r2SCAN predicts that TlSe3Cl in R3m has a nearest-neighbor distance averaged over all atoms of 2.629 angstrom, a lattice parameter a of 7.631 angstrom, a c-axis lattice parameter of 9.654 angstrom and an average distance from the Se site to its first coordination shell of 2.393 angstrom. PBEsol predicts that ZrNiSi in I4/mmm has a ρλ perpendicular to the c-axis of 15.04 10⁻¹⁶ Ω m², a product of resistivity and electron mean free path along the c direction of 8.292 10⁻¹⁶ Ω m², a Voigt-Reuss-Hill Poisson ratio ν_VRH of 0.253, a longitudinal acoustic velocity (polycrystalline average) of 6.765 km s⁻¹, a polycrystalline transverse sound velocity of 3.893 km s⁻¹ and a Debye temperature from elastic wave velocities of 524.1 K. r2SCAN+rVV10 predicts that Ru3Pt in Pm-3m (on the lattice of Fe3Pt) has a theoretical VBM–CBM gap of 0.00 eV. LDA gives CaAu2GaGe in I4mm a theoretical VBM–CBM gap of 0.00 eV. HSE06 predicts that rhombohedral In3GaAlAs5 in R3m, rhombohedral has a theoretical VBM–CBM gap of 0.62 eV. HSE12s gives tetragonal PdAuZn in I4mm, tetragonal (remark: doubtful: it relaxed to a cell whose proportions differ from the given one's by over 8%) a stiffness matrix element C13 of 128.8 GPa, a stiffness matrix element C33 of 157.3 GPa, a stiffness matrix element C44 of 67.90 GPa, a Voigt-Reuss-Hill Poisson ratio ν_VRH of 0.394, a longitudinal acoustic velocity (polycrystalline average) of 3.663 km s⁻¹ and a polycrystalline transverse sound velocity of 1.532 km s⁻¹. r2SCAN+D3(BJ)-ATM predicts that tetragonal ordered GaAs0.8Sb0.2 in I-4m2, tetragonal has a ΔHf of -0.38 eV atom⁻¹. AM05 gives K4PdPtS4 in Cm a volume of 24.9 Å³/atom. LDA predicts that tetragonal LuSc3S4F4 in I4mm, tetragonal has a volume of 13.4 Å³/atom. rMS-RPBEl predicts that tetragonal Rh2PtAl3 in P4/mmm, tetragonal has a mean density of states in a window of roughly ±0.2 eV centred on EF of 0.425 states/eV per atom. PBEsol gives VFe5 in Cmmm a total magnetic moment per atom of 0.46 μ_B/atom. PBEsol gives trigonal BaSrAg2Ga2 in P-3m1, trigonal a ΔHf of -0.32 eV atom⁻¹. r2SCAN predicts that monoclinic SnTaNbS4O2 in Cm, monoclinic has a mean density of states in a window of roughly ±0.4 eV centred on EF of 0.245 states/eV per atom. r2SCAN predicts that FeCo4Mn in P6/mmm (remark: doubtful) has a volume of 11.7 Å³/atom. r2SCAN predicts that rhombohedral ordered Sc0.5Ga0.5N in R-3m, rhombohedral (-2% uniaxial strain along [0001]) (remark: doubtful: the pseudopotential, basis or grid may have caused an error) has a lowest zone-center optical phonon frequency (negative if imaginary) of 166.4 cm^-1. PBEsol gives tetragonal Nb2Si in I4/mcm, tetragonal (on the lattice of Mo2Si) a product of resistivity and electron mean free path along the c direction of 9.840 10⁻¹⁶ Ω m².